clean Ta(110) surface, W atom (in ClW; bonded to Cl, and to 4 Ta of the surface) of reacted WCl5 (split into ClW (on Ta) and 4 × Cl (on Ta)), adsorbed at an areal density of 0.81/nm²
functional: r2SCAN+rVV10
remark: other products may be lower
bond length W-Cl: 2.28 Å
shortest bond length W-Ta (to the surface): 2.52 Å
longest bond length W-Ta (to the surface): 2.72 Å
height above the adsorbate-free surface's top heavy atom: 1.6 Å